Compound & Case & Method & Remark & E$_{seg}$ vs. substitutional solute in bulk Ru (E$_{seg}$ < 0: segregation favored) [eV] \\
\hline
nickel impurity at the (20$\bar{2}$1)[1$\bar{2}$10] symmetric tilt boundary in hexagonal close-packed ruthenium & substituting for Ru 1.2 Å from the boundary plane, one solute atom per 0.72 nm² & DFT-r2SCAN & this method missed its lab check & -0.41 \\